DFT results

| Crystal | Space group | Functional | Remark | Formation energy [eV per atom] |
|---|---|---|---|---|
| Li₃AsSe₄ | P-43m | SevenNet-0 (machine-learned potential) | - | -0.71 |
| TiNb₂Ta₂N₅ | P3m1 | vdW-DF3-opt2 | doubtful: it includes the strain energy of another functional's geometry | -1.44 |
| AgSbSe3 | Cmcm | BLYP | doubtful: it includes the strain energy of another functional's geometry | 0.00 |
| Sc2CuRh3Si4 | C222 | GGA-PBEsol | - | -0.93 |
| Y₂Ni₂GeSi | P-6m2 | r²SCAN | doubtful: it relaxed to a cell whose proportions differ from the given one's by over 8% | -0.81 |
| CaPd2Zn2 | I4/mmm | PET-MAD-S 1.6 (machine-learned potential) | - | -0.58 |
| Pt₃S₄O₂ | R3 | r²SCAN+D3(BJ) | - | -0.48 |
| Ge3PO4F3 | P1 | SevenNet-0 (machine-learned potential) | - | -1.93 |
| Al₇Sb | P-6m2 | r²SCAN+SOC | - | 0.19 |
| Li₄CaN₂ | R-3m | r²SCAN | doubtful | -0.34 |
| CsKLi2Se2 | P4mm | GGA-PBEsol | - | -1.21 |
| Co₂Al₃ | P-3m1 | r²SCAN | - | -0.36 |